Computed values

Crystal & System & Functional & Remark & Quadrupole coupling constant C_Q of ¹¹⁵In [MHz] & Quadrupolar asymmetry parameter η$_{Q}$ \\
\hline
amorphous InGaZnO4 of low density (5.53 g/cm³) & In atom (bonded to 4 O; 3.66 Å from the defect) at interstitial H (charge +1; as a hydroxyl; nearest metals Zn at 2.4 Å, Zn at 2.5 Å, Zn at 2.7 Å, In at 3.1 Å and Ga at 3.4 Å) & DFT (r2SCAN) & such values missed their lab check, which had only other elements; a learned potential made the glass; includes a lasting rearrangement of the glass & -251 & 0.47 \\